Computed values

CdI2-type MgI2, 2D form, 3-layer by LDA => valence band maximum below the vacuum level 6.59 eV
Mg2ZnSTe2 (P3m1), (11-20)-oriented surface, 6.5 Å thick film by HSE06@PBE => calculated VBM–CBM gap 2.84 eV
Zn3SSeTe (Cm), (010)-oriented surface, 4.1 Å thick film by PBE => surface energy per unit area 0.20 J m⁻²
TiCrCl6 (C2), 2D form, 2-layer by rev-vdW-DF2 => net magnetization 0.50 μB per atom
GaAlNP (P3m1), (11-20)-oriented surface, 8.7 Å thick film by HSEsol => calculated minimum direct band gap 1.593 eV
Ti2Nb3N5 (P-6m2), Hf substituting for Ti, 16.7% Hf by LDA => a 2.908 angstrom, c 13.90 angstrom, ⟨d⟩ from the doped site to its 6 NNs 2.197 angstrom, volume change per atom 1.340 %
TiTaNbC3 (Imm2) by PBE => calculated VBM–CBM gap 0.00 eV
WTiC2 (R-3m) by WC => N(E) within ~0.4 eV of EF 0.344 states/eV per atom
Sn3PbSe4 (Pm-3m) by AM05 => atomic volume 27.0 Å³ per atom
Ge2SSe (P2_1/m), 2D form, 2-layer by rev-vdW-DF2 (remark: doubtful) => cleavage energy Ecl 0.46 J m⁻²
Pt2Rh, slab cut parallel to the (0001) plane, approximately 14 Å thick, {111} in cubic notation, with iridium replacing the outermost platinum by PBEsol => calculated VBM–CBM gap 0.00 eV
GaBi (P4/nmm), (100)-oriented surface, 11.7 Å thick film by MS2 => vacuum work function 4.24 eV
WTiO4 (P2/c) by PBE => shortest nearest-neighbor distance 1.922 angstrom
BiSbSeTe2, neutral missing tellurium atom (site 3 of 4) in a sheet, 20-atom simulation cell by PBEsol+D3(BJ) (remark: doubtful) => electron affinity (EA) 4.51 eV
Zr2CO (P4/mmm), (110) surface, 9.2 Å film by PBEsol => vacuum work function 2.78 eV
InAl2As3 (I-4m2), (100)-oriented surface, 8.2 Å thick film by revPBE => calculated minimum direct band gap 1.619 eV